Simulation summary

| Compound | Space group | System | Method | Median photon energy of the optical transitions [eV] |
|---|---|---|---|---|
| CH4 | I-43m | - | LDA | 11.56 |
| YAlO₂S | P4mm, tetragonal | -1.2% equibiaxial strain in (001) | LAK | 8.840 |